Calculated properties

BiNa2Sn5 (space group I4/mmm, No. 139) by DFT (PBEsol) → volume 26.2 Å³/atom